HSE gives CaFe₂HfO₆ (space group R3, no. 146) (remark: not the ground state) an energy of formation of -2.53 eV/atom. r²SCAN gives NaScO2 (space group I-42d) a lowest optical phonon at the zone centre (negative if imaginary) of 179.2 cm⁻¹, a mean electronic relative permittivity of 3.016, a long-wavelength refractive index (mean over directions) of 1.737 and a birefringence (extraordinary less ordinary index) of 0.056. HSE predicts that HfPtPdZn (space group I4̄m2, no. 119) has a bulk modulus of 177 GPa. HSEsol gives MoNb₂AlC₂ (space group P3m1, no. 156) a density of states within about 0.4 eV of the Fermi level of 0.347 states/eV per atom.